According to r²SCAN+U+rVV10, (NH4)2Mn(SO4)F3 (P21/c) has a field gradient Vzz (S) of 2.52 ×10²¹ V/m², a field gradient's asymmetry (S) of 0.72, a quadrupole coupling size (S) of 4.24 MHz and a highest NQR line (S) of 2.29 MHz.